We ran TASK on a near-interface Si_C defect in SiO2/4H-SiC(11-20) (site coordinated to 4 Si in the 4H-SiC layer, at a distance of 3.8 Å from interface 1) (remark: one site in one model; the same calculation in HSE06 missed its lab check) and found that its ε(+1/0) − E_VBM, 4H-SiC is 0.06 eV. When the hydrogen interstitial (H_i) in the vicinity of the Al2O3–4H-SiC(0001) interface (2.5 Å into the 4H-SiC from interface 2, the C face, (000-1), of 4H-SiC against Al2O3, bonded to 1 C + 1 Si at charge +1, bonded to 1 C at charge -1) is calculated with HSE (remark: one site in one model; this method missed its lab check), the ε(+1/-1) − E_VBM, 4H-SiC is 1.90 eV, the +1/-1 charge-transition level with respect to the 4H-SiC CBM, positive below it is 1.23 eV, the thermodynamic charge-state transition energy (+1/-1) measured from the valence band top of amorphous Al2O3 is 4.40 eV and the E_c − E(+1/-1), amorphous Al2O3 is 1.04 eV.